TbNbO4 (terbium niobate) (space group C2/c)
functional: DFT (r2SCAN)
mean phonon frequency ⟨ω⟩ for Tb atoms: 138 cm-1
mean phonon frequency ⟨ω⟩ for Nb atoms: 265 cm-1
mean phonon frequency ⟨ω⟩ for O atoms: 442 cm-1

CaCo2F8Zn (space group Cmmm)
functional: r²SCAN+U
mean phonon frequency ⟨ω⟩ for Ca atoms: 246 cm-1
mean phonon frequency ⟨ω⟩ for Zn atoms: 185 cm-1
mean phonon frequency ⟨ω⟩ for Co atoms: 214 cm-1
mean phonon frequency ⟨ω⟩ for F atoms: 277 cm-1

TaO(PO4) (tantalum oxyphosphate) (space group P4/n)
functional: DFT (r2SCAN)
mean phonon frequency ⟨ω⟩ for Ta atoms: 190 cm-1
mean phonon frequency ⟨ω⟩ for P atoms: 661 cm-1
mean phonon frequency ⟨ω⟩ for O atoms: 517 cm-1

tilasite (AsCaFMgO4)
functional: DFT (r2SCAN)
mean phonon frequency ⟨ω⟩ for Ca atoms: 195 cm-1
mean phonon frequency ⟨ω⟩ for Mg atoms: 344 cm-1
mean phonon frequency ⟨ω⟩ for As atoms: 336 cm-1
mean phonon frequency ⟨ω⟩ for O atoms: 460 cm-1
mean phonon frequency ⟨ω⟩ for F atoms: 331 cm-1

BaLi2MnO8V2 (space group P-3)
functional: r²SCAN+U
mean phonon frequency ⟨ω⟩ for Li atoms: 398 cm-1
mean phonon frequency ⟨ω⟩ for Ba atoms: 95 cm-1
mean phonon frequency ⟨ω⟩ for Mn atoms: 187 cm-1
mean phonon frequency ⟨ω⟩ for V atoms: 421 cm-1
mean phonon frequency ⟨ω⟩ for O atoms: 422 cm-1

Er2SiO4S (space group Cmce)
functional: DFT (r2SCAN)
mean phonon frequency ⟨ω⟩ for Er atoms: 127 cm-1
mean phonon frequency ⟨ω⟩ for Si atoms: 607 cm-1
mean phonon frequency ⟨ω⟩ for O atoms: 483 cm-1
mean phonon frequency ⟨ω⟩ for S atoms: 255 cm-1

CrNiS4Ti (space group Imma)
functional: DFT (r2SCAN)
mean vibrational frequency: 237 cm-1
Debye temperature θ_D from the average phonon frequency: 456 K
largest frequency gap in the phonon band structure: 31 cm-1
vibrational energy at 0 K: 44.2 meV atom⁻¹
gravimetric heat capacity at constant volume (298 K): 0.539 J g⁻¹ K⁻¹

BaSb2O6 (barium antimonate) (space group P-31m)
functional: DFT (r2SCAN)
mean phonon frequency ⟨ω⟩ for Ba atoms: 92 cm-1
mean phonon frequency ⟨ω⟩ for Sb atoms: 239 cm-1
mean phonon frequency ⟨ω⟩ for O atoms: 457 cm-1

CuO4SnZn (space group Imma)
functional: DFT (r2SCAN)
mean phonon frequency ⟨ω⟩ for Cu atoms: 209 cm-1
mean phonon frequency ⟨ω⟩ for Zn atoms: 176 cm-1
mean phonon frequency ⟨ω⟩ for Sn atoms: 211 cm-1
mean phonon frequency ⟨ω⟩ for O atoms: 450 cm-1

AlLaO6Te (space group P-31c)
functional: DFT (r2SCAN)
mean phonon frequency ⟨ω⟩ for La atoms: 120 cm-1
mean phonon frequency ⟨ω⟩ for Al atoms: 417 cm-1
mean phonon frequency ⟨ω⟩ for Te atoms: 266 cm-1
mean phonon frequency ⟨ω⟩ for O atoms: 469 cm-1

F2O6S2Sn (space group P21/c)
functional: r²SCAN+rVV10
mean phonon frequency ⟨ω⟩ for Sn atoms: 96 cm-1
mean phonon frequency ⟨ω⟩ for S atoms: 678 cm-1
mean phonon frequency ⟨ω⟩ for O atoms: 503 cm-1
mean phonon frequency ⟨ω⟩ for F atoms: 339 cm-1

CaSe6Sr5 (space group C2/m)
functional: r²SCAN+rVV10
mean phonon frequency ⟨ω⟩ for Sr atoms: 119 cm-1
mean phonon frequency ⟨ω⟩ for Ca atoms: 160 cm-1
mean phonon frequency ⟨ω⟩ for Se atoms: 124 cm-1